DFT results

## dissociation of adsorbed SiHF into adsorbed SiF and H on Ir(111)
rev-vdW-DF2 results
remark: not checked against measurements
ΔE of reaction with adsorbates at infinite separation: -0.87 eV

## the reaction CH3C(O)CC(CH3)O* → CH3CCC(CH3)O* + O* on Al-terminated RuAl(100)
optB88-vdW//rev-vdW-DF2 results
remark: not checked against measurements
ΔE of reaction with adsorbates at infinite separation: 0.28 eV

## reaction H2O* + O* → 2 OH* on Mo/Si-terminated tetragonal MoSi2(110)
optB88-vdW//rev-vdW-DF2 results
remark: not checked against measurements
ΔE of reaction with adsorbates at infinite separation: 0.00 eV

## a-SiO₂ with an OH site density of 4.1 sites/nm², reaction [C4H10O2Si]H* + Ru(EtCp)2 → [C4H10O2Si]Ru(EtCp)* + EtCpH (Ru(EtCp)2 = bis(ethylcyclopentadienyl)ruthenium) at a full inhibitor layer of butyltrihydroxysilane (bound by Si(nBu)(OH)3 + H* → SiC4H11O2* + H2O; 2.8 per nm²), less one molecule per cell,, 1.45 nm² cell
r²SCAN+rVV10 results
remark: not checked against measurements; one patch of a glass that a learned potential made; the slab has a lower form
energy of the adsorbed products relative to the separated reactants: 0.09 eV

## elementary step TaNI* → TaI* + N* over the nitrogen-terminated (10-11) facet of ε-phase TaN
rev-vdW-DF2 results
remark: this method puts whole depositions too far uphill
ΔE of reaction with adsorbates at infinite separation: 0.96 eV

## Si₀.₅Ge₀.₅(100)-(2×1):H (1 H per dimer atom), reaction Ge-H* + HfCl4 → Ge-Cl* + HfHCl3, 1.22 nm² cell
r²SCAN+rVV10 results
remark: not checked against measurements; one random arrangement of the alloy
energy of the adsorbed products relative to the separated reactants: 0.53 eV
ΔE, separated reactants → separated products: 1.35 eV
energy cost of desorbing the volatile by-product: 0.82 eV

## surface decomposition of AlCl₃F* to AlCl₂F* + Cl* on the Al termination of Al₃Ta(110)
r²SCAN+rVV10//rev-vdW-DF2 results
remark: this method puts whole depositions too far uphill
ΔE of reaction with adsorbates at infinite separation: -0.09 eV

## phosphorus-doped oxide (PSG) with 1 P per 8 Si (Si₃₂P₄O₇₄ cell), reaction P-O + HCl → P-Cl + H-O of one molecule with one P-O bond, at one 1.58 Å bond picked for a low transition state, with the attacked P bonded to 4 O, and the leaving O to 1 P and 1 Si at an angle of 137° to the bond
r²SCAN on r²SCAN+rVV10 geometries results
remark: the same calculation in r2SCAN+rVV10 missed its lab check on reaction energies; the glass is a bond-switching model
overall reaction energy from the free gas molecule and guest-free glass to the product (negative if downhill): 0.24 eV

## loss of a single Cl ligand (Al(acac)Cl₂* → Al(acac)Cl* + Cl*) on Al₃Sc(111) with mixed Al/Sc termination, acac: acetylacetonate
RPBE//rev-vdW-DF2 results
remark: this method puts whole depositions too far uphill
ΔE of reaction with adsorbates at infinite separation: -0.17 eV

## the reaction AlO* → Al* + O* on Ru(0001)
rev-vdW-DF2 results
remark: this method puts whole depositions too far uphill
ΔE of reaction with adsorbates at infinite separation: -0.17 eV

## dissociation of adsorbed CH₂CH into adsorbed CH₂ and CH on the Si-terminated CoSi₂(111) surface
r²SCAN+rVV10//rev-vdW-DF2 results
remark: not checked against measurements
ΔE of reaction with adsorbates at infinite separation: 0.92 eV

## hydroxylated monoclinic ZrO2(-111), with 4.5 bridging OH per nm², reaction MoCl5 → MoCl4* + Cl* at a full inhibitor layer of acetic acid (bound by AcOH + OH* → C2H3O2* + H2O; 4.5 per nm²), 1.33 nm² cell
HSE06-D3(BJ)//r²SCAN+rVV10 results
remark: not checked against measurements; a surface atom is drawn up, over an unknown barrier; other bonds change too
energy of the adsorbed products relative to the separated reactants: -2.12 eV

## splitting of surface-bound CH₃NH into surface-bound CH₂NH and one hydrogen adatom on the (001) face of beta-Mo₂N terminated by molybdenum and nitrogen
rev-vdW-DF2 results
remark: not checked against measurements
ΔE of reaction with adsorbates at infinite separation: -0.42 eV

## a-TiO₂ with an OH site density of 4.1 sites/nm², reaction [C6H6N]* + MoCl5 → Cl* + [C6H6N]MoCl4 at a full inhibitor layer of aniline (bound by aniline + OH* → C6H6N* + H2O; 2.7 per nm²), 1.46 nm² cell
rev-vdW-DF2//r²SCAN+rVV10 results
remark: not checked against measurements; one patch of a glass that a learned potential made
ΔE, separated reactants → separated products: -0.62 eV

## W native oxide, modeled as a-WO₃ with 4.1 OH/nm², reaction [C4H12NSi]H* + Hf(NMe2)4 → [C4H12NSi]Hf(NMe2)3* + HNMe2 (Hf(NMe2)4 = tetrakis(dimethylamido)hafnium) at a full inhibitor layer of bis(dimethylamino)dimethylsilane (bound by SiMe2(NMe2)2 + 2 H* → SiC4H13N* + C2H7N; 2.0 per nm²), 1.46 nm² cell
r²SCAN+rVV10 results
remark: not checked against measurements; one patch of a glass that a learned potential made; other bonds change too; the reference layer relaxed to a lower form
energy of the adsorbed products relative to the separated reactants: -1.42 eV
ΔE, separated reactants → separated products: -0.30 eV

## bare (100) facet of TiC, etch step XeF2(g) → 2 F (each on 1 Ti) + Xe (on 1 Ti) (XeF2 breaking its Xe-F bond), 1.21 nm² cell
rev-vdW-DF2//r²SCAN+rVV10 results
remark: not checked against measurements
ΔE_rxn (separated reactants → product): -4.80 eV